First-principles data

At the transition-state theory on optB88-vdW//r2SCAN+rVV10 level, the reaction [C4H9S]* + HfCl4 → Cl* + [C4H9S]HfCl3 at a full inhibitor layer of butanethiol (bound by BuSH → C4H9S* + ½ H2; 5.0 per nm²) on (110) face of molybdenum with a half monolayer of atomic oxygen adsorbed in threefold hollow positions (2×1 periodicity) (1.82 nm² surface unit cell, gas-phase pressure of 10 Pa) (remark: not checked against measurements; from a constrained structure, not a true saddle; the products lie above the transition state; the top may be a constrained point on the way into the layer; with estimated vibrations) shows an Arrhenius activation energy referenced to the adsorbed state at 250 °C of 1.44 eV, a log10 of the surface reaction rate constant relative to the adsorbed state, k in s⁻¹, T = 250 °C of -1.3 and a log10 of the fraction of impinging molecules that react at 250 °C of -12.7.
At the transition-state theory on r2SCAN+rVV10 level, the reaction O-H* + MoO2Cl2 → O-MoO2Cl* + HCl at a full inhibitor layer of butanethiol (bound by BuSH + OH* → C4H9S* + H2O; 3.8 per nm²), less one molecule per cell, on hydroxylated monoclinic HfO2(-111), with 2.3 terminal OH and 2.3 bridging OH per nm² (1.31 nm² cell, gas at 10 Pa) (remark: not checked against measurements; from a constrained structure, not a true saddle; with estimated vibrations) shows an Arrhenius activation energy referenced to the adsorbed state at 400 °C of 1.07 eV, a log10 of the forward prefactor in s⁻¹ at 400 °C, with the adsorbed state as the initial state of 13.0, a log10 of the surface reaction rate constant relative to the adsorbed state, k in s⁻¹, T = 400 °C of 5.0 and a log10 of the fraction of impinging molecules that react at 400 °C of -1.5.
According to optB88-vdW//r2SCAN+rVV10, the reaction C6H17N2Si* → CH2* + C5H15N2Si* at a full inhibitor layer of bis(dimethylamino)dimethylsilane (bound by SiMe2(NMe2)2 → SiC6H17N2* + ½ H2; 1.2 per nm²) on bare (111) face of platinum (cell footprint 1.67 nm²) (remark: r2SCAN+rVV10 missed its lab check on layers' densities and losses; the products may lie far above their lowest places) has an energy of reaction to the adsorbed products of 0.12 eV.
According to transition-state theory on rev-vdW-DF2//r2SCAN+rVV10, the reaction [C4H9S]* + GaCl3 → Cl* + [C4H9S]GaCl2 at a full inhibitor layer of butanethiol (bound by BuSH → C4H9S* + ½ H2; 5.6 per nm²), less one molecule per cell, on bare (100) face of TiN (1.78 nm² surface unit cell, gas-phase pressure of 10 Pa) (remark: not checked against measurements; in the adsorbed product the ligand only bridges to the surface; the reference layer relaxed to a lower form; with estimated vibrations) has a k_B T² d ln k_des/dT for the gaseous product at 250 °C of 0.91 eV and a common logarithm of k_des in s⁻¹ for the volatile product at 250 °C of 10.9.
According to optB88-vdW//r2SCAN+rVV10, bis(ethylcyclopentadienyl)ruthenium adsorbed on model ruthenium native oxide, disordered RuO2 on Ru(0001), OH density 3.8 per nm² (cell footprint 1.57 nm²) (remark: not checked against measurements; its electronic state is in doubt; one patch of a glass that a learned potential made) has a ΔE_ads for the molecularly adsorbed state (negative = stable) of -1.31 eV.
At the transition-state theory on rev-vdW-DF2//r2SCAN+rVV10 level, the reaction [C2H4S2]H* + Ru(EtCp)2 → [C2H4S2]Ru(EtCp)* + EtCpH (Ru(EtCp)2 = bis(ethylcyclopentadienyl)ruthenium) at a full inhibitor layer of 1,2-ethanedithiol (bound by ethanedithiol → C2H5S2* + ½ H2; 6.1 per nm²), less one molecule per cell, on bare (111) face of copper (1.48 nm² surface unit cell, gas-phase pressure of 10 Pa) (remark: not checked against measurements; a higher saddle may lie on the way; an unconfirmed saddle; the reference layer relaxed to a lower form; with estimated vibrations) shows an Arrhenius activation energy referenced to the adsorbed state at 250 °C of 1.19 eV, a log10 of the surface reaction rate constant relative to the adsorbed state, k in s⁻¹, T = 250 °C of 2.4, a log10 of the back-reaction rate constant in s⁻¹ at 250 °C of 2.6 and a log10 of the one-way (forward) rate per site in s⁻¹ at 250 °C, with no reverse reaction of -5.6.
At the r2SCAN+rVV10 level, MoF6 adsorbed on Ru(0001) slab carrying a complete H adlayer in the fcc hollows (cell footprint 1.01 nm²) (remark: not checked against measurements; a structure isn't fully relaxed) shows a ΔE_ads for the molecularly adsorbed state (negative = stable) of -0.60 eV.
At the transition-state theory on rev-vdW-DF2//r2SCAN+rVV10 level, the reaction O-H* + Ru(tmm)(CO)3 → O-Ru(CO)3(tmm·H)* (Ru(tmm)(CO)3 = tricarbonyl(trimethylenemethane)ruthenium) at a full inhibitor layer of butylphosphonic acid (bound by BuPO3H2 + OH* → PC4H10O3* + H2O; 3.4 per nm²), less one molecule per cell, on amorphous MoO3 with 4.1 OH/nm² (model of the native oxide on Mo) (1.46 nm² surface unit cell, gas-phase pressure of 10 Pa) (remark: not checked against measurements; a structure isn't fully relaxed; from a constrained structure, not a true saddle; one patch of a glass that a learned potential made; the product can fall back, so it assumes a further step that takes 1 s; the reference layer relaxed to a lower form; with estimated vibrations) shows a log10 of the site-normalized net reaction rate in s⁻¹ at 150 °C, with competing channels neglected of -28.1, a log10 of the site-normalized net reaction rate in s⁻¹ at 250 °C, with competing channels neglected of -25.3 and a log10 of the site-normalized net reaction rate in s⁻¹ at 350 °C, with competing channels neglected of -23.3.
At the transition-state theory on rev-vdW-DF2//r2SCAN+rVV10 level, the reaction MoCl5 → MoCl4* + Cl* at a full inhibitor layer of (dimethylamino)trimethylsilane (bound by SiMe3(NMe2) → SiC3H9* + C2H6N*; 1.2 per nm²), less one molecule per cell, on (110) face of tungsten with a half monolayer of atomic oxygen adsorbed in threefold hollow positions (2×1 periodicity) (1.70 nm² surface unit cell, gas-phase pressure of 10 Pa) (remark: not checked against measurements; from a constrained structure, not a true saddle; other bonds change too; the product can fall back, so it assumes a further step that takes 1 s; with estimated vibrations) shows a log10 of the site-normalized net reaction rate in s⁻¹ at 250 °C, with competing channels neglected of 4.1, a log10 of the site-normalized net reaction rate in s⁻¹ at 400 °C, with competing channels neglected of 3.9 and a log10 of the site-normalized net reaction rate in s⁻¹ at 550 °C, with competing channels neglected of 3.4.
According to transition-state theory on rev-vdW-DF2//r2SCAN+rVV10, the reaction N-H* + MoOCl4 → N-MoCl4(OH)* on α-cristobalite SiO2(101) slab terminated with NH2 at 4.9 groups/nm² (1.63 nm² surface unit cell, gas-phase pressure of 10 Pa) (remark: this method missed its lab check on sticking probabilities; other bonds change too; the saddle may be that of another motion; the slab has a lower form; the surface is metastable, as it has a lower form; with estimated vibrations) has a log10 of the surface reaction rate constant relative to the adsorbed state, k in s⁻¹, T = 250 °C of -0.9.
According to transition-state theory on optB88-vdW//r2SCAN+rVV10, the reaction O-[C3H9Si]* + HfCl4 → O-HfCl3* + [C3H9Si]Cl at a full inhibitor layer of (dimethylamino)trimethylsilane (bound by SiMe3(NMe2) + H* → SiC3H9* + C2H7N; 2.8 per nm²), less one molecule per cell, on wz-CoO(0001) with 5.7 bridging OH nm⁻², as a model of the native oxide on cobalt (1.40 nm² surface unit cell, gas-phase pressure of 10 Pa) (remark: not checked against measurements; a higher saddle may lie on the way; from a constrained structure, not a true saddle; this method nearly closes the oxide's gap; with estimated vibrations) has a log10 of the surface reaction rate constant relative to the adsorbed state, k in s⁻¹, T = 250 °C of -8.8.
At the r2SCAN+rVV10 level, the reaction [C4H8O]H* + MoCl5 → [C4H8O]MoCl4* + HCl at a full inhibitor layer of butanal (bound by butanal + H* → C4H9O*; 3.0 per nm²), less one molecule per cell, on hydroxylated ZrO2(-111) in the monoclinic phase, with 4.5 bridging OH/nm² (cell footprint 1.33 nm²) (remark: other bonds change too) shows a Bader charge on the reacting H atom in the transition state of 0.61 e, a Bader charge on the reacting O atom in the transition state of -1.08 e, a Bader charge on the reacting Mo atom in the transition state of 2.17 e and a Bader charge on the reacting Cl atom in the transition state of -0.71 e.
At the transition-state theory on ωB97M-V//r2SCAN+rVV10 level, the reaction F* + HfCl4 → Cl* + HfFCl3 at a full inhibitor layer of aniline (bound by aniline → aniline*; 0.9 per nm²) on non-crystalline Al2O3 with an areal fluorine density of 7.2 atoms nm⁻² (1.11 nm² surface unit cell, gas-phase pressure of 10 Pa) (remark: not checked against measurements; in the adsorbed product the ligand only bridges to the surface; one patch of a glass that a learned potential made; the slab has a lower form; with estimated vibrations) shows a log10 of the site-normalized net reaction rate in s⁻¹ at 150 °C, with competing channels neglected of 1.5, a log10 of the site-normalized net reaction rate in s⁻¹ at 250 °C, with competing channels neglected of 4.0 and a log10 of the site-normalized net reaction rate in s⁻¹ at 350 °C, with competing channels neglected of 4.0.
According to rev-vdW-DF2//r2SCAN+rVV10, the reaction O-H* + HfCp(NMe2)3 → O-Hf(NMe2)3* + CpH (HfCp(NMe2)3 = (cyclopentadienyl)tris(dimethylamido)hafnium) on Si(100)-(2×1), with one OH and one H on each dimer, and every OH on the same side of the row (1.18 nm² cell) (remark: not checked against measurements) has a ΔE, separated reactants → adsorbed products of -0.60 eV, an E(separated products) − E(separated reactants) of -0.68 eV, an energy of the separated products relative to the separated reactants, with surface annealing of -0.77 eV and an energy of desorption of the volatile product of -0.08 eV.
According to transition-state theory on rev-vdW-DF2//r2SCAN+rVV10, the reaction Mo(NMe2)3* + H2 → MoH(NMe2)2* + HNMe2 on Cu2O(100) with 5.6 bridging OH per nm² (a model of copper's native oxide), carrying the product of O-H* + Mo(NMe2)4 → O-Mo(NMe2)3* + HNMe2 (1.43 nm² surface unit cell, gas-phase pressure of 10 Pa) (remark: not checked against measurements; its electronic state is in doubt) has an Arrhenius activation energy referenced to the adsorbed state at 250 °C of 1.01 eV, a log10 of the surface reaction rate constant relative to the adsorbed state, k in s⁻¹, T = 250 °C of 0.3, a log10 of the back-reaction rate constant in s⁻¹ at 250 °C of 5.7 and a log10 of the fraction of impinging molecules that react at 250 °C of -13.4.
According to ωB97M-V//r2SCAN+rVV10, the reaction C4H10O3P* + H* → C4H10 + HO3P* at a full inhibitor layer of butylphosphonic acid (bound by BuPO3H2 + OH* → PC4H10O3* + H2O; 1.4 per nm²) on amorphous WO3 with 4.1 OH per nm² (a model of tungsten's native oxide) (1.46 nm² cell) (remark: r2SCAN+rVV10 missed its lab check on layers' densities and losses; a lower path may exist; one patch of a glass that a learned potential made) has an activation energy E_a of 2.77 eV.